Computed values

[DFT (PBE)] CdZn3S2Se2 (space group P3m1), aluminum incorporated on the zinc sublattice (next to 4 S), with 16.7% aluminum: a-axis length = 4.065 angstrom, lattice constant c = 13.22 angstrom, mean dopant–neighbour distance over the 4 closest atoms = 2.393 angstrom, relative change in mean atomic volume = 1.558 %
[DFT (PBE)] SnGeO4 (space group Cmmm): a-axis length = 6.528 angstrom, b = 6.645 angstrom, lattice constant c = 3.086 angstrom
[DFT-LDA] Nb5MoN6 (space group P-6m2), bismuth incorporated on the niobium sublattice (site 3 of 3), with 5% bismuth: a-axis length = 2.951 angstrom, lattice constant c = 16.51 angstrom, mean dopant–neighbour distance over the 6 closest atoms = 2.379 angstrom, relative change in mean atomic volume = 1.897 %
[rev-vdW-DF2] GST124 (space group R3m), boron incorporated on the germanium sublattice, 1/4 substitution: a-axis length = 4.270 angstrom, lattice constant c = 41.41 angstrom, mean dopant–neighbour distance over the 3 closest atoms = 2.218 angstrom, relative change in mean atomic volume = 0.004 %
[DFT (PBEsol)] YIn3N4 (space group R-3m): a-axis length = 3.352 angstrom, lattice constant c = 32.04 angstrom, D_calc = 7.822 g cm⁻³, mean NN distance = 2.349 angstrom, average distance from In to its 6 nearest neighbors = 2.347 angstrom
[DFT (PBE)] selenium (space group C2) (remark: doubtful): a-axis length = 7.714 angstrom, b = 4.450 angstrom
[r2SCAN meta-GGA] cubic strontium fluoride, oxygen incorporated on the fluorine sublattice, 1/16 substitution: a-axis length = 5.808 angstrom, mean dopant–neighbour distance over the 4 closest atoms = 2.533 angstrom, relative change in mean atomic volume = 0.581 %
[DFT (PBE)] Ti4Si3Ge (space group P2/m): a-axis length = 7.332 angstrom, b = 4.295 angstrom, lattice constant c = 8.452 angstrom
[DFT-LDA] Co4NiSi10 (space group C2/m): a-axis length = 6.467 angstrom, b = 3.733 angstrom, lattice constant c = 15.41 angstrom
[DFT (PBEsol)] cubic perovskite barium stannate, iron incorporated on the tin sublattice, with 14.3% iron: a-axis length = 4.109 angstrom, mean dopant–neighbour distance over the 6 closest atoms = 1.980 angstrom, relative change in mean atomic volume = -1.902 %
[r2SCAN meta-GGA] stannite copper cadmium tin selenide, gallium incorporated on the tin sublattice, 1/4 substitution: a-axis length = 5.807 angstrom, mean dopant–neighbour distance over the 4 closest atoms = 2.433 angstrom
[DFT (PBE)] Ga3PAs2 (space group P3m1): a-axis length = 3.993 angstrom, lattice constant c = 19.75 angstrom
[DFT (PBE)] GaAlNAs (space group R3m): a-axis length = 3.549 angstrom, lattice constant c = 18.25 angstrom
[r2SCAN meta-GGA] cubic Laves phase LuAl2 (space group Fd-3m), calcium incorporated on the lutetium sublattice, 1/8 substitution: a-axis length = 7.737 angstrom, mean dopant–neighbour distance over the 16 closest atoms = 3.276 angstrom, relative change in mean atomic volume = 1.115 %
[DFT (PBEsol)] Al2SbAs (space group P-4m2): a-axis length = 4.189 angstrom, lattice constant c = 5.926 angstrom
[DFT (PBE)] InGaAsSb (space group R3m): a-axis length = 4.381 angstrom, lattice constant c = 21.62 angstrom
[DFT (PBEsol)] silver (space group Cmcm): a-axis length = 2.845 angstrom, b = 4.964 angstrom, lattice constant c = 4.717 angstrom, D_calc = 10.75 g cm⁻³, mean NN distance = 2.845 angstrom, average distance from Ag to its 12 nearest neighbors = 2.867 angstrom; vs experimental value: Ag (phase not stated): density 10.5 g/cm³ (293 K, cubic)
[DFT (PBE)] AuGa (space group Pnma), Pt substituting for Au, 25% Pt: a-axis length = 6.123 angstrom, b = 3.621 angstrom, lattice constant c = 6.451 angstrom, mean dopant–neighbour distance over the 10 closest atoms = 2.807 angstrom, relative change in mean atomic volume = -3.520 %
[r2SCAN meta-GGA] zinc-blende BP (space group F-43m), O substituting for P, 1 in 27: a-axis length = 4.517 angstrom, mean dopant–neighbour distance over the 4 closest atoms = 1.907 angstrom, relative change in mean atomic volume = -0.977 %
[DFT (PBEsol)] Ge5Si7 (space group P3m1), Al substituting for Ge (site 5 of 5), 5% Al: a-axis length = 3.896 angstrom, lattice constant c = 19.39 angstrom, mean dopant–neighbour distance over the 4 closest atoms = 2.434 angstrom, relative change in mean atomic volume = 0.161 %
[DFT (PBEsol)] Cs3HF2 (space group Immm): a-axis length = 4.260 angstrom, b = 6.037 angstrom, lattice constant c = 12.83 angstrom
[r2SCAN meta-GGA] Nb2TaCN2 (space group Amm2): a-axis length = 2.867 angstrom, b = 2.987 angstrom, lattice constant c = 15.48 angstrom, D_calc = 10.19 g cm⁻³, mean NN distance = 2.233 angstrom, average distance from Ta to its 6 nearest neighbors = 2.244 angstrom
[DFT (PBE)] Ti2GeSi3 (space group C2): a-axis length = 4.871 angstrom, b = 8.370 angstrom, lattice constant c = 4.951 angstrom
[DFT (PBEsol)] V3CrO8 (space group Cmmm), tantalum incorporated on the vanadium sublattice (site 2 of 2), 1/6 substitution: a-axis length = 6.415 angstrom, b = 6.428 angstrom, lattice constant c = 5.729 angstrom, mean dopant–neighbour distance over the 6 closest atoms = 1.971 angstrom, relative change in mean atomic volume = 2.996 %